At the PBE0-D3(BJ)//ωB97X-D3(BJ) level, the gas-phase dissociative electron attachment e⁻ + Ti(tBu)Cl3 → TiCl3 + tBu⁻ (remark: not checked against measurements) shows a thermodynamic threshold energy at 0 K of 2.11 eV.

At the TASK on r²SCAN geometries level, InAs:Si (F-43m, N_Si = 6.6×10²⁰ cm⁻³, 3.7% of In sites) (ordered neutral dopants, r2SCAN+rVV10 lattice parameters of the pristine host, spin-orbit coupling neglected) (remark: not checked against measurements; the Fermi level is uncertain; the sampled k-points may miss some valleys) shows a Fermi level relative to the conduction band minimum of 1.308 eV.

At the DFT (PBEsol) level, Co substituting for Ir at the Σ3 (112)[1-10] symmetric tilt grain boundary in IrAl with the CsCl structure (area per solute atom of 0.88 nm²) (remark: not checked against measurements) shows a solute-induced change in the work of separation per solute atom in the Rice-Wang model, lowest-energy site on either fracture surface (negative = embrittling) of 0.23 eV.

At the B2GP-PLYP-D3(BJ)//ωB97X-D3(BJ) level, the gas-phase dissociative electron attachment e⁻ + AsH2(NMe2) → AsH(NMe2)⁻ + H (remark: not checked against measurements) shows a thermodynamic threshold energy at 0 K of 1.91 eV.

According to ωB97M-V//ωB97X-D3(BJ), the gas-phase dissociation SnMe3(OH)⁻ → SnMe3 + OH⁻ (remark: not checked against measurements; the ion is at best metastable) has a ΔE of dissociation at 0 K of 1.97 eV.

According to DFT (PBEsol), rutile TiO2 with 2 Sc for Ti and 1 O vacancy in 8 formula units (lowest arrangement found, (110) film at -2% biaxial strain, space group Imm2, the ideal rutile cell's axes a ≤ b, single domain at 0 K and fixed strain) (remark: the same calculation in r2SCAN+rVV10 missed its lab check; for one orientation of the dopants; undoped rutile TiO2 comes out much too soft) has a relative permittivity normal to the film between −1 and +1 MV/cm of 17.8, an induced polarization along the film normal at E = 1 MV/cm (stiffer bias polarity) of 1.48 μC cm⁻² and a dielectric energy storage density under 1 MV/cm perpendicular to the film for the stiffer field sign of 0.74 J/cm³.

According to ωB97M-V/SMD//B3LYP-D4, the aqueous cleavage of the Si-Si bond of SiH2(OH)-SiH2CH3 (a cluster model of carbon-doped silicon) by F⁻ (3 additional explicit water molecules, 1 M etchant, associative mechanism) (remark: this method missed its lab check) has a maximum Gibbs energy rise from the reactants or any minimum to a later transition state at 25 °C of 81.0 kJ/mol, a base-10 logarithm of the per-bond Eyring rate in s⁻¹ at 25 °C and an etchant concentration of 1 mol L⁻¹ of -1.4 and a log k2 (Eyring, per bond, k2 in M⁻¹ s⁻¹, 25 °C, infinite dilution) of -1.4.

According to RPBE on rescaled r²SCAN geometries, a freestanding 1.11-nm-thick (001)-oriented thin film of orthorhombic NiSi in #62 ([010] transport at 300 K, 16 atomic layers, two Si-terminated surfaces with an as-cut outer Si–Ni interlayer distance of 0.59 Å) (remark: not checked against measurements) has a ballistic conductance per unit width for a Fermi level shift of -0.2 eV of 7.75 G₀/nm, a ballistic conductance per unit width for a Fermi level shift of -0.1 eV of 7.53 G₀/nm, a ballistic conductance per unit width for a Fermi level shift of +0.1 eV of 7.74 G₀/nm and a ballistic conductance per unit width for a Fermi level shift of +0.2 eV of 8.73 G₀/nm.

At the r²SCAN+rVV10 level, ZrO₂:Ce (Pca2₁, Ce on 6.25% of cation sites) ((111) thin film under +3% epitaxial strain, equal biaxial, one Zr₃₀Ce₂O₆₄ SQS supercell, single-domain, Cartesian 1 along the longest lattice vector of the polar cell, 3 along +P with fluorite as the zero of polarization) (remark: not checked against measurements) shows an e33 of -2.26 C/m², an e31 of -3.65 C/m², an e32 of -3.01 C/m², an e15 of -0.36 C/m² and an e24 of 0.93 C/m².

At the ωB97M-V//ωB97X-D3(BJ) level, the gas-phase dissociation Ni(EtCp)H⁻ → NiH + EtCp⁻ (remark: not checked against measurements; the double hybrid and the other functionals disagree) shows a ΔE of dissociation at 0 K of 2.25 eV.

According to r²SCAN+rVV10//rev-vdW-DF2, the reaction N2* → 2 N* on Hf/N-terminated HfN(100) (remark: the same calculation in rev-vdW-DF2 missed its lab check; the program warned about an electronic state; a much lower path may exist; an earlier saddle may be higher) has an intrinsic activation energy of the surface step, from the adsorbed reactant of 2.44 eV and a transition-state energy relative to the gas-phase reactant of 1.66 eV.

According to DFT (PBEsol), monoclinic P21/c Hf₀.₅Zr₀.₅O₂ doped with 6.25% Ti on the cation sites (epitaxially strained to the (001) plane of the polar phase at -2% biaxial strain, in its own lowest-energy orientation, single Hf₁₅Zr₁₅Ti₂O₆₄ SQS) (remark: not checked against measurements) has a mean static dielectric constant at fixed strain of 19.6, a static εzz at fixed strain, z along the film normal, the long axis along z and the twofold axis normal to z of 16.3, a direction-averaged optical permittivity of 5.30, a minimum principal value of the static relative permittivity tensor at fixed strain of 15.9, an intermediate principal component of the static permittivity tensor (clamped) of 20.8 and a greatest principal value of the static relative permittivity tensor at zero strain change of 22.0.

According to PBEsol on r²SCAN+rVV10 geometries, a free-standing (100) film of 6 cation layers cut from polar orthorhombic (Pca21) Hf0.5Zr0.5O2 (polar axis c, Hf and Zr in alternate planes, with 1 HCl taken up on each face per 26 Å² cell) (remark: not checked against measurements; sensitive to the arrangement of H) has a vacuum level on the side the polarization points toward minus that on the opposite side of -0.20 eV.

At the r2SCAN meta-GGA level, a freestanding 1.43-nm-thick (0001)-oriented thin film of hexagonal MoP in #187 (atomic layers: 9, termination: Mo on both faces) (remark: this method missed its lab check on elements' work functions) shows a WF of 4.13 eV.

At the optB88-vdW//r²SCAN+rVV10 level, the reaction [C4H7O]* + MoO2Cl2 → Cl* + [C4H7O]MoO2Cl* at a full inhibitor layer of butanal (bound by butanal → C4H7O* + ½ H2; 4.0 per nm²) on bare W(110) (1.48 nm² cell) (remark: not checked against measurements; a higher saddle may lie on the way) shows a transition-state level, with the zero of energy at the separated reactants of -0.22 eV and a reaction barrier from the adsorbed state of 1.14 eV.

At the r2SCAN meta-GGA level, an O atom (bonded to 1 In and 3 Zn; 3.74 Å from the defect) at interstitial H (charge +1; as a hydroxyl; nearest metals Zn at 2.3 Å, In at 2.6 Å, In at 2.7 Å, In at 2.8 Å and In at 2.9 Å) in a-In–Ga–Zn–O with cation ratio In:Ga:Zn = 5:1:3 (remark: not checked against measurements; a learned potential made the glass; without the cell's charged background, about 0.2 eV higher per unit of positive charge; with the core hole its sign may differ) shows an initial-state O 1s core-level binding energy shift relative to the O average in the defect-free film of 0.41 eV and an O 1s binding energy shift without final-state effects, relative to the same atom in the absence of the defect of 0.00 eV.

At the HSE06//r²SCAN+rVV10 level, the initially bare monoclinic HfO₂ (-111) surface after exchanging 0.8 O nm⁻² for 2 F apiece (1.31 nm² supercell) shows a HOMO level of the slab relative to vacuum of -7.59 eV and an E_LUMO − E_vac of the slab of -1.97 eV.

At the r²SCAN+rVV10 level, TiI₄ on an initially clean TiO₂(101) surface, anatase polymorph (0.86 intact molecules per nm²) shows a surface deformation energy of 1.17 eV, an E(adsorbate in adsorbed geometry) − E(relaxed free adsorbate) of 1.35 eV, an interaction energy of adsorbate and substrate frozen in their adsorbed geometries of -4.31 eV, an Ec^nl contribution to E_ads of -0.71 eV, a change in zero-point energy upon adsorption of 0.02 eV and a maximum harmonic frequency of the adsorbate of 337 cm⁻¹.

According to RPBE//rev-vdW-DF2, Ru(EtCp) adsorbed on Ru(10-11) (remark: the same calculation in rev-vdW-DF2 missed its lab check) has a formation energy referenced to solid Ru and gas-phase CH₄ and H₂ of 7.19 eV.

According to optB86b-vdW on r²SCAN geometries, Mn diffusion by exchange with a vacancy in trigonal Ta₂N in #162 (occupying the Ta lattice site, associated with a missing Ta atom) has a Mn magnetic moment at the saddle point of 1.44 μ_B.

At the harmonic transition-state theory on r²SCAN+rVV10//rev-vdW-DF2 level, CH₂CHCO* dissociation to CH₂CCO* + H* at the (111) surface of rhodium (remark: the same calculation in rev-vdW-DF2 missed its lab check on barriers; the slab's lower magnetic state isn't used) shows a base-10 logarithm of the forward reaction rate constant in s⁻¹ at 200 °C of 5.8, a base-10 logarithm of the forward reaction rate constant in s⁻¹ at 300 °C of 7.3, a base-10 logarithm of the forward reaction rate constant in s⁻¹ at 400 °C of 8.3 and a log10 of the reverse rate coefficient in s⁻¹ per surface site at 300 °C, for unit coverages of the reacting species of 7.5.

According to HSE06 hybrid DFT, O vacancy with added Cl near the amorphous HfO₂/amorphous In₂O₃ interface (at a depth of 2.0 Å in amorphous HfO₂ from interface 1) (remark: one site in one model; shallow levels aren't counted; includes a wider rearrangement of the stack) has a stable charge state q at EF = EV (amorphous In₂O₃) of 3 e and a stable charge state at the CBM of amorphous In₂O₃ of 1 e.

At the r²SCAN-D4//ωB97X-D3(BJ) level, the removal of NH₂ from gaseous SnH(NH₂)₃ to leave SnH(NH₂)₂ (remark: not checked against measurements) shows an energy required to break the bond at T = 0 K of 2.85 eV.

According to PBE0-D3(BJ)//ωB97X-D3(BJ), the association complex formed by MoO₂I₂ and Al(CH₃)₃ in the gas phase before they exchange ligands to yield MoO₂(CH₃)I and Al(CH₃)₂I (in the singlet electronic state) (remark: not checked against measurements) has a ΔH(298 K) relative to separated reactants of -49.5 kJ/mol.